According to r2SCAN meta-GGA, Ta2Nb3CN4 (#156) has a volume of 10.9 Å³ per atom. According to MS-B86bl, Hf2NbC3 (#164) (uniaxial [0001] strain of +1.6%) has a volume of 12.1 Å³ per atom. According to PET-MAD-S 1.6 (machine-learned potential), Nb3Mo3Al2C4 (P3m1) has a volume of 13.0 Å³ per atom. According to HSE06 hybrid DFT, RhAl3 (#63) has a volume of 14.5 Å³ per atom. According to r2SCAN meta-GGA, Hf2RuZn (P4/mmm) has a volume of 17.3 Å³ per atom. According to r2SCAN meta-GGA, ScAuAg (#107) (uniaxial [110] strain of +1%) has a volume of 18.5 Å³ per atom. According to r2SCAN meta-GGA, Ta2Mo2GeSi (#99) has a volume of 15.9 Å³ per atom. At the PET-MAD-S 1.6 (machine-learned potential) level, CsIF6 (cesium hexafluoroiodate(V)) (#148) shows a volume of 18.8 Å³ per atom. At the BEEF-vdW level, Hf2AlC (#12) shows a volume of 16.6 Å³ per atom. According to CHGNet 0.3.0 (machine-learned potential), Nb3CuAu2Zn6 (Cmmm) (-2.4% uniaxial strain along [010]) has a volume of 15.7 Å³ per atom. According to PET-MAD-S 1.6 (machine-learned potential), Hf3ZrPd2 (P4mm) has a volume of 19.5 Å³ per atom. At the r2SCAN meta-GGA level, SrMg2PtPb (#42) shows a volume of 25.2 Å³ per atom.